Ti2HfSe(1 1 0) slab (Cmcm, orthorhombic), t_film = 9.9 Å by MS-PBEl => density of electronic states g(E) within roughly 0.2 eV on either side of the Fermi level 0.710 states/eV per atom
rock-salt InSe (Fm-3m), (001) surface, 17.4 Å film by HSE12s => density of electronic states g(E) within roughly 0.2 eV on either side of the Fermi level 0.376 states/eV per atom
Mo4GaGeC2 (P-6m2), (11-20) surface, 4.6 Å film by r²SCAN+SOC => density of electronic states g(E) within roughly 0.2 eV on either side of the Fermi level 0.635 states/eV per atom
NbLaSi3(11-20) slab (P6_3/mmc, hexagonal), t_film = 9.3 Å by GGA-PBEsol => density of electronic states g(E) within roughly 0.2 eV on either side of the Fermi level 0.752 states/eV per atom
AlZn2Y2, film, in (100) orientation,, ~10 Å thick, indexed on the ordered crystal's axes, outermost Y replaced by Gd by GGA-PBEsol => density of electronic states g(E) within roughly 0.2 eV on either side of the Fermi level 1.127 states/eV per atom, spin polarization ratio near the Fermi energy -22.39 %, maximum atom-resolved spin moment 7.062 μ_B
Ag5Pt4(1 0 0) slab (I4/mmm, tetragonal), t_film = 8.5 Å by GGA-PBEsol => density of electronic states g(E) within roughly 0.2 eV on either side of the Fermi level 0.771 states/eV per atom
Cu2Pd(0 0 1) slab (I4/mmm, tetragonal), t_film = 4.5 Å by HSE06 hybrid DFT => density of electronic states g(E) within roughly 0.2 eV on either side of the Fermi level 0.234 states/eV per atom
Ni8InSn2 (Immm), (001) surface, 10.9 Å film by HISS => density of electronic states g(E) within roughly 0.2 eV on either side of the Fermi level 0.514 states/eV per atom
Mo3GeSi5(1 1 0) slab (Imm2, orthorhombic), t_film = 12.2 Å by r²SCAN+SOC => density of electronic states g(E) within roughly 0.2 eV on either side of the Fermi level 0.272 states/eV per atom
Ti2Pt (I4/mmm), (100) surface, 9.4 Å film by r²SCAN+SOC => density of electronic states g(E) within roughly 0.2 eV on either side of the Fermi level 0.814 states/eV per atom
NbPt2 (Immm), (110) surface, 4.6 Å film by r2SCAN meta-GGA => density of electronic states g(E) within roughly 0.2 eV on either side of the Fermi level 0.575 states/eV per atom
V3Ti (Cmcm, orthorhombic) by r2SCAN meta-GGA => density of electronic states g(E) within roughly 0.2 eV on either side of the Fermi level 1.543 states/eV per atom
Mg4In3Ga (P4/mmm) by DFT-LDA => density of electronic states g(E) within roughly 0.2 eV on either side of the Fermi level 0.373 states/eV per atom
CoRhCaP2(1 0 0) slab (I-4m2, tetragonal), t_film = 3.9 Å by HSE06 hybrid DFT => density of electronic states g(E) within roughly 0.2 eV on either side of the Fermi level 0.295 states/eV per atom, spin polarization ratio near the Fermi energy 0.64 %, maximum atom-resolved spin moment 1.357 μ_B
NiPtBi2 (P-3m1) by r²SCAN-L => density of electronic states g(E) within roughly 0.2 eV on either side of the Fermi level 0.557 states/eV per atom, mean Fermi velocity ⟨vF⟩ 7.277 10⁵ m/s
Mn3BaAs3(0001) slab (P6_3/m, hexagonal), t_film = 10.2 Å by GGA-PBEsol => density of electronic states g(E) within roughly 0.2 eV on either side of the Fermi level 0.726 states/eV per atom, spin polarization ratio near the Fermi energy 45.19 %, maximum atom-resolved spin moment 0.737 μ_B
RhTa (P4/nmm, tetragonal) by r2SCAN meta-GGA => density of electronic states g(E) within roughly 0.2 eV on either side of the Fermi level 0.844 states/eV per atom
NiTaSi(11-20) slab (R-3m, rhombohedral), t_film = 7.7 Å by HSE06 hybrid DFT => density of electronic states g(E) within roughly 0.2 eV on either side of the Fermi level 0.470 states/eV per atom
Ti5Co (P63/mmc), (10-10) surface, 14.1 Å film by HSE06 hybrid DFT => density of electronic states g(E) within roughly 0.2 eV on either side of the Fermi level 0.838 states/eV per atom
Pt5Ir4 (I4/mmm, tetragonal) by GGA-PBEsol => density of electronic states g(E) within roughly 0.2 eV on either side of the Fermi level 1.541 states/eV per atom, polycrystalline shear modulus in the Voigt-Reuss-Hill approximation 125.4 GPa, Hill-averaged Young's modulus 333.2 GPa, elastic stiffness constant C11 496.9 GPa, elastic stiffness constant C12 213.8 GPa, elastic stiffness constant C13 252.7 GPa
PtRh4(1 1 0) slab (I4/m, tetragonal), t_film = 8.5 Å by DFT-LDA => density of electronic states g(E) within roughly 0.2 eV on either side of the Fermi level 1.691 states/eV per atom
Sn4MoS10 (C2/m, monoclinic), two-dimensional (2D) nanosheet, 1L nanosheet by r²SCAN+rVV10 => density of electronic states g(E) within roughly 0.2 eV on either side of the Fermi level 0.161 states/eV per atom, spin polarization ratio near the Fermi energy 99.78 %, maximum atom-resolved spin moment 1.455 μ_B
Ru6NbHf5(0 0 1) slab (Immm, orthorhombic), t_film = 13.6 Å by GGA-PBEsol => density of electronic states g(E) within roughly 0.2 eV on either side of the Fermi level 0.551 states/eV per atom
InCu2Lu2(1 0 0) slab (P4/mbm, tetragonal), t_film = 3.6 Å by r²SCAN+D3(BJ)-ATM => density of electronic states g(E) within roughly 0.2 eV on either side of the Fermi level 0.847 states/eV per atom
CuRh5Y6(0 1 0) slab (Cmmm, orthorhombic), t_film = 21.5 Å by r2SCAN meta-GGA => density of electronic states g(E) within roughly 0.2 eV on either side of the Fermi level 0.521 states/eV per atom
AlCu2Ca(10-10) slab (P6_3/mmc, hexagonal), t_film = 10.9 Å by N12 (remark: doubtful) => density of electronic states g(E) within roughly 0.2 eV on either side of the Fermi level 0.456 states/eV per atom
Co2MgB2(1 0 0) slab (I4/mmm, tetragonal), t_film = 6.9 Å by GGA-PBEsol => density of electronic states g(E) within roughly 0.2 eV on either side of the Fermi level 0.405 states/eV per atom
GaBa2Se (Cmcm, orthorhombic) by TASK => density of electronic states g(E) within roughly 0.2 eV on either side of the Fermi level 0.456 states/eV per atom
Al2Rh3Mo (P4/mmm, tetragonal) by DFT-LDA => density of electronic states g(E) within roughly 0.2 eV on either side of the Fermi level 0.401 states/eV per atom
Lu5Ir2 (C2/c), (110) surface, 11.6 Å film by r2SCAN meta-GGA => density of electronic states g(E) within roughly 0.2 eV on either side of the Fermi level 0.757 states/eV per atom
Y3Cu4Zn2 (C2/m) by GGA-PBEsol => density of electronic states g(E) within roughly 0.2 eV on either side of the Fermi level 0.655 states/eV per atom, polycrystalline shear modulus in the Voigt-Reuss-Hill approximation 23.42 GPa, Hill-averaged Young's modulus 64.33 GPa, polycrystalline Poisson's ratio ν (Hill average) 0.373, aggregate compressional wave velocity VP 4.159 km/s, transverse elastic wave velocity in the polycrystal 1.871 km/s
CoPtNi3 (I4mm), (110) surface, 5.5 Å film by HISS => density of electronic states g(E) within roughly 0.2 eV on either side of the Fermi level 0.253 states/eV per atom, spin polarization ratio near the Fermi energy -16.70 %, maximum atom-resolved spin moment 2.128 μ_B